DFT results

Compound	Symmetry	Method	Remark	top zone-centre optical mode [cm⁻¹]
Sc6Mg2N	Fm-3m	HSE06	without LO-TO splitting	399